Calculated properties

Q: What does r2SCAN+rVV10 give for rhombohedral Ag2CdSe8Sn3 in R-3m?
A: The ρ is 6.06 g/cm³, the cohesion energy is 3.23 eV per atom and the density of states at the Fermi level is 0.005 per eV per atom.

Q: What does r2SCAN+rVV10 give for Ta3Nb2Re in Cmmm?
A: The ρ is 14.76 g/cm³, the signed distance to the hull of all other phases (positive above) is 25 meV per atom, the cohesion energy is 7.94 eV per atom and the density of states at the Fermi level is 0.94 per eV per atom.

Q: What does r2SCAN+rVV10 give for orthorhombic HgTeY2 in Cmcm?
A: The ρ is 7.63 g/cm³, the signed distance to the hull of all other phases (positive above) is -3 meV per atom, the cohesion energy is 4.09 eV per atom and the density of states at the Fermi level is 0.57 per eV per atom.

Q: What does r2SCAN meta-GGA give for CaNbB4 in Pbam?
A: The ρ is 4.40 g/cm³, the signed distance to the hull of all other phases (positive above) is 185 meV per atom, the cohesion energy is 5.94 eV per atom and the density of states at the Fermi level is 0.36 per eV per atom.

Measurements on PrTe2Tl (R-3m) find a density of 6.76 g/cm³ (α-NaFeO2 type, X-ray density).
Q: What does r2SCANh give for rhombohedral PrTe2Tl in R-3m?
A: The ρ is 6.68 g/cm³ and the signed distance to the hull of all other phases (positive above) is -50 meV per atom.

In experiments on AlCZr2 (P63/mmc), the density is 5.3 g/cm³ (theoretical density from lattice parameters).
Q: What does r2SCANh give for AlCZr2 MAX phase in P6_3/mmc?
A: The ρ is 5.31 g/cm³ and the signed distance to the hull of all other phases (positive above) is 42 meV per atom.

Q: What does r2SCAN meta-GGA give for monoclinic Bi2CoNi2S2 in C2/m?
A: The ρ is 8.54 g/cm³, the signed distance to the hull of all other phases (positive above) is 49 meV per atom, the cohesion energy is 3.76 eV per atom and the density of states at the Fermi level is 0.29 per eV per atom.

Experimentally, InP (F-43m) has a density of 4.79 g/cm³ (cubic) and a cohesive energy of 157.4 kcal/mol (sphalerite, heat of atomization from formation and evaporation heats).
Task: estimate the r2SCAN meta-GGA result for zinc-blende indium phosphide in F-43m.
Answer: ρ 4.70 g/cm³, signed distance to the hull of all other phases (positive above) -280 meV per atom and cohesion energy 3.27 eV per atom

Task: estimate the r2SCAN+rVV10 result for PbBi2Se4 in R-3m.
Answer: ρ 7.70 g/cm³, signed distance to the hull of all other phases (positive above) 1 meV per atom and cohesion energy 3.22 eV per atom

Q: What does DFT (PBEsol) give for cubic Li2MgPb in Fm-3m?
A: The ρ is 5.33 g/cm³, the signed distance to the hull of all other phases (positive above) is 12 meV per atom and the density of states at the Fermi level is 0.24 per eV per atom.

Q: What does r2SCAN+rVV10 give for monoclinic Ca3CuPd in P2_1/m?
A: The ρ is 3.78 g/cm³, the signed distance to the hull of all other phases (positive above) is 24 meV per atom, the cohesion energy is 3.37 eV per atom and the density of states at the Fermi level is 0.44 per eV per atom.

Task: estimate the r2SCAN+rVV10 result for NbSe4 in P4/mcc.
Answer: ρ 6.07 g/cm³, signed distance to the hull of all other phases (positive above) 28 meV per atom, cohesion energy 4.13 eV per atom and density of states at the Fermi level 0.22 per eV per atom

Q: What does r2SCAN+rVV10 give for monoclinic CdCu2SSe3Si in Cm?
A: The ρ is 5.25 g/cm³, the signed distance to the hull of all other phases (positive above) is 7 meV per atom and the cohesion energy is 3.70 eV per atom.

Task: estimate the r2SCAN meta-GGA result for hexagonal GeMnNb in P-62m.
Answer: ρ 7.92 g/cm³, signed distance to the hull of all other phases (positive above) -58 meV per atom, cohesion energy 4.94 eV per atom and density of states at the Fermi level 0.57 per eV per atom

Task: estimate the r2SCAN+rVV10 result for orthorhombic COs2SiY in Cmcm.
Answer: ρ 11.24 g/cm³, signed distance to the hull of all other phases (positive above) -20 meV per atom, cohesion energy 7.40 eV per atom and density of states at the Fermi level 0.41 per eV per atom

Task: estimate the HSEsol result for triclinic Al4Cu8IIn4Te15 in P1.
Answer: ρ 5.67 g/cm³ and signed distance to the hull of all other phases (positive above) 52 meV per atom